Simulation summary

[DFT (r2SCAN)] Al8C7Zr in R-3m, No. 166: mean CLTE (100 K) = 1.8 ppm/K, mean CLTE (200 K) = 4.2 ppm/K, mean CLTE (300 K) = 5.9 ppm/K, mean CLTE (400 K) = 6.9 ppm/K, mean CLTE (500 K) = 7.4 ppm/K, mean CLTE (700 K) = 8.0 ppm/K
[DFT (r2SCAN)] CaMgP4Si2 in I-4, No. 82 (remark: signs depend on the cell's orientation): ionic Pockels tensor component r63^ion = -0.52 pm/V, ionic Pockels tensor component r41^ion = 0.45 pm/V, ionic Pockels tensor component r51^ion = 0.07 pm/V, ionic Pockels tensor component r13^ion = -0.55 pm/V
[DFT (r2SCAN)] AsIrS in Pca21, No. 29: electron Fröhlich coupling constant = 0.216, conduction-band polaron binding energy = 7.2 meV, electron-polaron mass m_pol = 0.66 m₀, average LO phonon energy = 33 meV
[r2SCAN+U] KCoO2 in P4/nmm: maximum phonon frequency = 786 cm^-1, maximum longitudinal phonon frequency at the Gamma point = 782 cm^-1, phonon band center = 296 cm^-1, ΘD from the first moment of the phonon DOS = 568 K, largest gap in the vibrational density of states (VDOS) = 140 cm^-1, zero-point energy = 55.1 meV/atom
[DFT (r2SCAN)] IO7VZn2 in Pc, No. 7: powder SHG coefficient = 2.79 pm/V, largest nonlinear optical coefficient d with fundamental and second harmonic polarised in the same direction = 4.29 pm/V, Miller δ = 0.078 pm/V
[HSE06 with spin–orbit coupling] BaWO4 in Cmcm, electrons: maximum PF/τ at 300 K with a Seebeck coefficient of at least 100 μV/K in magnitude = 3.5 ×10¹⁰ W/(m K² s)
[r2SCAN+rVV10] cesium silver bismuth chloride double perovskite: mean phonon frequency ⟨ω⟩ for Cs atoms = 43 cm^-1, mean phonon frequency ⟨ω⟩ for Ag atoms = 84 cm^-1, mean phonon frequency ⟨ω⟩ for Bi atoms = 93 cm^-1, mean phonon frequency ⟨ω⟩ for Cl atoms = 123 cm^-1
[r2SCAN with spin–orbit coupling] O5Sc2Se in P21/c, No. 14, free carriers (electrons): Seebeck coefficient (1e+18 cm⁻³ doping, 900 K) = -742 μV/K, Seebeck coefficient (1e+19 cm⁻³ doping, 900 K) = -544 μV/K, Seebeck coefficient (1e+20 cm⁻³ doping, 900 K) = -346 μV/K, Seebeck coefficient (1e+21 cm⁻³ doping, 900 K) = -154 μV/K
[DFT (r2SCAN)] GeNb2O6 in Cc, No. 9 (remark: signs depend on the cell's orientation): piezoelectric stress coefficient e11 = 1.03 C m⁻², piezoelectric stress coefficient e12 = 0.62 C m⁻², piezoelectric stress coefficient e13 = 0.53 C m⁻², piezoelectric stress coefficient e15 = 0.28 C m⁻², piezoelectric stress coefficient e24 = 0.97 C m⁻², piezoelectric stress coefficient e26 = 0.04 C m⁻²
[hybrid DFT (HSE06)] Bi2GeO5 in Cmc21, No. 36, Bi 4f7/2 core level: binding energy relative to the valence band maximum = 155.28 eV
[hybrid DFT (HSE06)] Ba2MgSb2 in Ibam, No. 72: high-frequency relative permittivity = 8.53, optical refractive index = 2.92, double refraction = 0.181, below-bandgap Fresnel reflectance = 0.240, electronic polarizability αe = 32.0 Å³ per formula unit
[DFT (r2SCAN)] C15 Ni2Yb: net spin moment = 0.21 Bohr magnetons per atom
[DFT (r2SCAN)] silver metaborate (AgBO2) in I-42d, No. 122, 300 K: phonon frequency below which 50% of the heat is carried = 75 cm^-1, phonon frequency below which 90% of the heat is carried = 394 cm^-1
[r2SCAN+U] angelellite (As2Fe4O11), 300 K: phonon frequency below which 50% of the heat is carried = 67 cm^-1, phonon frequency below which 90% of the heat is carried = 170 cm^-1
[r2SCAN and r2SCAN+rVV10] S4Sb2Sr3Te2 in R-3m, No. 166: static k value = 46.0
[r2SCAN+rVV10 and PBEsol+U] BiMnIn2S6 in P21/m: high-frequency relative permittivity = 10.5, lattice contribution to the static dielectric constant = 13.9, optical refractive index = 3.24, double refraction = 0.422, below-bandgap Fresnel reflectance = 0.280, electronic polarizability αe = 44.1 Å³ per formula unit
[DFT (r2SCAN)] double perovskite La2LiO6Ru, 300 K: median mean free path Λ of thermal energy carriers = 43 nm, median group velocity of heat-carrying phonons = 2.8 km/s, median heat-carrier lifetime = 14 ps
[DFT (r2SCAN)] V4Co5As5 in I-4: specific isochoric heat capacity cv at T = 298 K = 0.355 kJ/(kg K)
[DFT (r2SCAN)] BaIn in Cmcm: ρ(300 K) = 67.0 micro-ohm cm
[PBEsol with spin–orbit coupling] ordered Hf0.5Ti0.5B2 in P6/mmm, No. 191: ħω_p = 4.0 eV, rms Fermi velocity √⟨v_F²⟩ = 0.69 ×10⁶ m/s, logarithmic average phonon frequency ω_log = 46 meV, λ-weighted rms phonon frequency √⟨ω²⟩ = 61 meV, electron-phonon coupling constant λ times mean square phonon energy = 420 meV², median phonon energy weighted by α²F(ω)/ω = 41 meV
[r2SCAN with spin–orbit coupling] silver copper sulfide (AgCuS) in Pnma, No. 62, p-type carriers (remark: The undoped crystal's own electrons and holes change the coefficient by 10 μV/K or more up to 10¹⁸ per cm³ at 600 K and up to 10¹⁹ at 900 K, and the second set's often at heavier doping and lower temperature too. Those values, of which some even have their sign reversed, hang on the gap, and on giving electrons and holes the same relaxation time. r2SCAN usually makes a gap too narrow. HSE06 gives these bands a gap of 1.23 eV): Seebeck coefficient (1e+18 cm⁻³ doping, 300 K) = 512 μV/K, Seebeck coefficient (1e+19 cm⁻³ doping, 300 K) = 317 μV/K, Seebeck coefficient (1e+20 cm⁻³ doping, 300 K) = 148 μV/K, Seebeck coefficient (1e+21 cm⁻³ doping, 300 K) = 65 μV/K
[HSE06 with spin–orbit coupling] wurtzite-derived N4WZn3, p-type carriers: Seebeck coefficient (1e+18 cm⁻³ doping, 600 K) = 642 μV/K, Seebeck coefficient (1e+19 cm⁻³ doping, 600 K) = 444 μV/K, Seebeck coefficient (1e+20 cm⁻³ doping, 600 K) = 257 μV/K, Seebeck coefficient (1e+21 cm⁻³ doping, 600 K) = 122 μV/K
[DFT (r2SCAN)] Cu3LaO12Rh4 in Im-3, No. 204: phonon band center = 366 cm^-1, ΘD from the first moment of the phonon DOS = 703 K, largest gap in the vibrational density of states (VDOS) = 102 cm^-1, zero-point energy = 68.2 meV/atom, specific isochoric heat capacity cv at T = 298 K = 0.404 kJ/(kg K)
[DFT (r2SCAN)] CuInS4Si in I-4, No. 82, 600 K: κL along a in a single 100 nm grain = 1.7 W/(m K), intragranular κ_lat along the b axis (grain size 100 nm) = 1.7 W/(m K), κL along c in a single 100 nm grain = 2.3 W/(m K)